First-principles data

| Crystal | Space group | Case | Functional | Result |
|---|---|---|---|---|
| AlB7N8 | Pmm2, orthorhombic | 3 GPa | DFT-LDA | average electron effective mass 0.49 m_e |
| Ta6VC7 | Immm, orthorhombic | - | PET-OMAD-S (machine-learned potential) | K0 302 GPa |
| MgZnGe2O4 | Pm | Pm order with 50% unlike pairs | GGA-PBEsol | cell volume per atom 14 Å^3/atom |
| Ta4VC5 | C2/m, monoclinic | - | GGA-PBE | cell volume per atom 11 Å^3/atom |
| RhAgCu4 | Cm | on the lattice of NiAgCu4 | DFT-LDA | DOS within ~0.2 eV of EF 0.478 states/eV per atom |
| PtIrSi2 | Pmn21 | +1% biaxial strain in the (001) plane | GGA-PBE | DOS within ~0.2 eV of EF 0.145 states/eV per atom; strain energy 3.095 meV atom⁻¹; average in-plane stress (tensile positive) 3.254 GPa |
| WMoS4 | - | sheet, +2% in-plane uniaxial strain perpendicular to the shortest lattice vector | HSE03 | conduction band minimum below the vacuum level 4.0 eV |
| InGa3Te2Se2 | P3m1, trigonal | under biaxial strain of -2.4% in the (0001) plane | PBE+D4 | calculated E_gap 0.6 eV |